First-principles data

Al₂PAs in R-3m, no. 166 by GFN1-xTB (tight binding) -> elastic stiffness constant C44 54.52 GPa, isotropic Poisson ratio (VRH) 0.313
Ba2Ag6In in P-3m1 by MACE-MPA-0 (machine-learned potential) -> elastic stiffness constant C44 20.36 GPa, isotropic Poisson ratio (VRH) 0.349, polycrystalline longitudinal sound velocity 2.707 km s⁻¹, polycrystalline transverse sound velocity 1.303 km s⁻¹, θ_D^el 147.3 K
LiCaGaF6 in P312 by PET-MAD-S 1.6+D3(BJ) (machine-learned potential) -> elastic stiffness constant C44 51.06 GPa, isotropic Poisson ratio (VRH) 0.282, polycrystalline longitudinal sound velocity 5.848 km s⁻¹, polycrystalline transverse sound velocity 3.223 km s⁻¹, θ_D^el 468.0 K
V₈Ni in I4/mmm, no. 139 by MACE-MPA-0 (machine-learned potential) -> elastic stiffness constant C44 42.92 GPa, isotropic Poisson ratio (VRH) 0.382, polycrystalline longitudinal sound velocity 6.276 km s⁻¹, polycrystalline transverse sound velocity 2.743 km s⁻¹, θ_D^el 391.4 K
Mo₃PtSeS₃Te₄ in R3m, no. 160 by PET-MAD-S 1.6 (machine-learned potential) -> elastic stiffness constant C44 28.73 GPa, highest Gamma-point phonon wavenumber of the calculated cell 415.4 1/cm, energy of mixing ΔE_mix (reference states: Mo₃PtS₄Te₄ and Mo₃PtSe₄Te₄, both in space group R3m) 8.273 meV atom⁻¹, isotropic Poisson ratio (VRH) 0.290, polycrystalline longitudinal sound velocity 3.838 km s⁻¹, polycrystalline transverse sound velocity 2.089 km s⁻¹
Ti₂NbC₂N in I4mm, no. 107 by PET-OMat-S (machine-learned potential) -> elastic stiffness constant C44 141.9 GPa, isotropic Poisson ratio (VRH) 0.242, polycrystalline longitudinal sound velocity 9.029 km s⁻¹, polycrystalline transverse sound velocity 5.267 km s⁻¹, θ_D^el 794.5 K
Mg₂CdHgTe₄ in P3m1, no. 156 by PET-OMAD-S (machine-learned potential) -> elastic stiffness constant C44 9.88 GPa, isotropic Poisson ratio (VRH) 0.361, polycrystalline longitudinal sound velocity 3.148 km s⁻¹, polycrystalline transverse sound velocity 1.467 km s⁻¹, θ_D^el 152.0 K
Pt₃Cu₂ in R-3m, no. 166 by PET-MAD-S 1.6 (machine-learned potential) -> elastic stiffness constant C44 61.48 GPa, isotropic Poisson ratio (VRH) 0.336, polycrystalline longitudinal sound velocity 4.342 km s⁻¹, polycrystalline transverse sound velocity 2.160 km s⁻¹, θ_D^el 299.8 K